r2SCAN on HSE06 geometries predicts that Ni$_\text{Ga}$ in wurtzite GaN (P6$_3$mc) (charge -1, spin 1, about C1 symmetry, nucleus: Ni with 4 N at 2.01 to 2.03 Å, part of the defect and with the most spin) (remark: transition-metal guests' couplings missed their lab check; much of the isotropic part may be the PAW potential's error; the orbital term is left out, and may be large) has an isotropic component of the nickel-61 hyperfine tensor of 41.1 MHz.